First-principles data

Crystal & Space group & System & Theory & Remark & Result \\
\hline
2H-CrS2 & P63/mmc & +1.8% shear strain between [11-20] and [0001] & rVV10 & - & lowest ω_opt(Γ) (< 0 if imaginary) 23.56 1/cm \\
rhombohedral BaBiO3 & R-3 & +1.12% shear strain between [1-100] and [0001] & PBEsol & doubtful: the cells may differ in a second way, such as a distortion that only some of them made, so their differences needn't come from the stated change & lowest ω_opt(Γ) (< 0 if imaginary) 48.32 1/cm \\
SrMo2Si2C & P4/mmm & +2.4% shear strain between [100] and [001] & PBEsol & - & lowest ω_opt(Γ) (< 0 if imaginary) 137.2 1/cm \\
Ag3Co3O4 & R-3m & - & PET-OMat-S (machine-learned potential) & not the ground state & lowest ω_opt(Γ) (< 0 if imaginary) 18.03 1/cm \\
monoclinic AsSi & - & at 6 GPa & rVV10 & - & lowest ω_opt(Γ) (< 0 if imaginary) 66.87 1/cm \\
Rh5Zn & P4/mmm & +1.6% biaxial strain in the (001) plane & HSE06 & - & lowest ω_opt(Γ) (< 0 if imaginary) 91.18 1/cm \\
AlHf2N & R-3m & - & PBEsol & - & lowest ω_opt(Γ) (< 0 if imaginary) 105.7 1/cm; phonon-limited basal-plane resistivity at 300 K 21.45 micro-ohm cm; phonon resistivity ρph parallel to c at T = 300 K 22.96 micro-ohm cm; λe-ph 0.372; electronic MFP λe (T = 300 K) 8.173 nm \\
1T-MnO2 & P-3m1 & - & BEEF-vdW & - & lowest ω_opt(Γ) (< 0 if imaginary) 399.6 1/cm \\
In2MgO6Zn2 & R3m & +1% biaxial strain in the (11-20) plane & r2SCAN & - & lowest ω_opt(Γ) (< 0 if imaginary) 56.10 1/cm; average electronic part of the relative permittivity 4.084; mean long-wavelength refractive index 2.021 \\
Mg4O3S & I-42m & at 12 GPa & r2SCAN & - & lowest ω_opt(Γ) (< 0 if imaginary) 229.8 1/cm; average electronic part of the relative permittivity 3.482; mean long-wavelength refractive index 1.866; birefringence (ne − no) 0.058 \\
RbIn4I5 & I4/m & - & HSE06 & - & lowest ω_opt(Γ) (< 0 if imaginary) 17.38 1/cm \\
Al2GaN3 & P6_3mc & +1% biaxial strain in the (0001) plane & PBEsol & - & lowest ω_opt(Γ) (< 0 if imaginary) 89.82 1/cm; Tr(κL)/3 at 300 K 137.1 W m⁻¹ K⁻¹; in-plane (⊥ c) lattice thermal conductivity at 300 K 165.2 W m⁻¹ K⁻¹; κph ∥ c at 300 K 81.06 W m⁻¹ K⁻¹; isotopically pure lattice thermal conductivity κ_pure at 300 K, averaged over x, y and z 143.1 W m⁻¹ K⁻¹ \\
YAsTe & P4/nmm & at 1.5 GPa & PET-OMat-S (machine-learned potential) & - & lowest ω_opt(Γ) (< 0 if imaginary) -55.84 1/cm \\
Co5Ir & C2/m & - & MACE-MPA-0 (machine-learned potential) & - & lowest ω_opt(Γ) (< 0 if imaginary) 96.80 1/cm \\
Al4As2InSb3 & Cm & -1% uniaxial strain along [010] & HSE06 & - & lowest ω_opt(Γ) (< 0 if imaginary) 45.97 1/cm \\
LaPdSi2Zn & I-4m2 & - & HSE06 & - & lowest ω_opt(Γ) (< 0 if imaginary) 92.33 1/cm \\
SrAg2Te2 & P-3m1 & - & PBEsol & - & lowest ω_opt(Γ) (< 0 if imaginary) 31.92 1/cm \\
FeMn2Sn & F-43m & - & HSE06 & - & lowest ω_opt(Γ) (< 0 if imaginary) 121.1 1/cm \\
MgLuCu3Ag & R3m & on the lattice of MgScCu3Ag & r2SCAN & - & lowest ω_opt(Γ) (< 0 if imaginary) 88.43 1/cm \\
Ga2NSc6 & Fm-3m & - & PBEsol & - & lowest ω_opt(Γ) (< 0 if imaginary) 84.72 1/cm; λe-ph 0.275; electronic MFP λe (T = 300 K) 4.907 nm \\
Ag2O2Sr & P-3m1 & - & r2SCAN & - & lowest ω_opt(Γ) (< 0 if imaginary) 71.09 1/cm \\
Fr2MnI2Cl4 & I4/mmm & -1% biaxial strain in the (001) plane & PBEsol & - & lowest ω_opt(Γ) (< 0 if imaginary) 32.64 1/cm \\
Sr2ScNbO6 & Fm-3m & on the lattice of Ba2ScNbO6 & MACE-MPA-0 (machine-learned potential) & - & lowest ω_opt(Γ) (< 0 if imaginary) -130.9 1/cm \\
O3Sr & Aea2 & - & PBEsol & - & lowest ω_opt(Γ) (< 0 if imaginary) 58.23 1/cm; average electronic part of the relative permittivity 3.103; mean long-wavelength refractive index 1.762 \\
CsCl-type CoSi & Pm-3m & -0.5% uniaxial strain along [001] & PBEsol & - & lowest ω_opt(Γ) (< 0 if imaginary) 280.2 1/cm \\
Al2As3In3P2 & R3m & - & PBEsol & - & lowest ω_opt(Γ) (< 0 if imaginary) 33.66 1/cm; Tr(κL)/3 at 300 K 14.16 W m⁻¹ K⁻¹; in-plane (⊥ c) lattice thermal conductivity at 300 K 16.68 W m⁻¹ K⁻¹; isotopically pure lattice thermal conductivity κ_pure at 300 K, averaged over x, y and z 14.18 W m⁻¹ K⁻¹ \\
HfN2Ti & P-3m1 & - & SevenNet-0 (machine-learned potential) & - & lowest ω_opt(Γ) (< 0 if imaginary) 88.94 1/cm \\
Cd6SSe2Te3 & P3m1 & - & Stillinger-Weber (force field) & - & lowest ω_opt(Γ) (< 0 if imaginary) 29.06 1/cm \\
WTiV2C4 & Pmm2 & - & SevenNet-0 (machine-learned potential) & - & lowest ω_opt(Γ) (< 0 if imaginary) 84.95 1/cm \\
Cd4Mg2S3Se3 & P3m1 & - & r2SCAN & - & lowest ω_opt(Γ) (< 0 if imaginary) 24.42 1/cm; average electronic part of the relative permittivity 5.173; mean long-wavelength refractive index 2.275 \\
GaIn3P3Sb & Pmm2 & - & r2SCAN & - & lowest ω_opt(Γ) (< 0 if imaginary) 44.37 1/cm \\
Na2InAlSeS3 & P1 & - & PET-OMat-S (machine-learned potential) & - & lowest ω_opt(Γ) (< 0 if imaginary) 67.66 1/cm \\